ordered RhCoHgAl0.5Ga0.5 in P-4m2
functional: PBEsol
mean atomic volume: 14.3 Å^3/atom